Calculated properties

Crystal, Symmetry, System, Method, Remark, Result
(100)-oriented alpha-WB surface, I41/amd, slab thickness = 6.2 Å, HSE, doubtful: it includes the strain energy of another functional's geometry, surface energy 3.97 J/m2
Ta4Nb5, I4/mmm, -, r²SCAN, -, lattice constant a 9.916 Å; lattice constant c 3.300 Å; density 12.16 g/cm³; mean distance to the nearest neighbour 2.850 Å; shortest distance between two atoms 2.849 Å
(010)-oriented NiCuAl surface, Cmcm, slab thickness = 11.7 Å, r²SCAN, -, surface energy 2.12 J/m2
CoFCl, P21/m, "sheet, 1L", HSE, -, mean electron effective mass 7.65 m_e
(11-20)-oriented In2Ga2BAs5 surface, R3m, slab thickness = 6.0 Å, DFT-LDA, -, ionization energy 4.73 eV
Fr2GeP2, Ibam, -, HSE, -, calculated widest gap near the Fermi level 1.758 eV; calculated gap between filled and empty levels 1.758 eV
TaWSi2C4, Cm, -, GGA-PBEsol, -, volume 11.8 Å³/atom
(11-20)-oriented PdAuSnBi surface, P3m1, slab thickness = 8.6 Å, SCAN+rVV10, -, density of states within about 0.2 eV of the Fermi level 0.489 states/eV per atom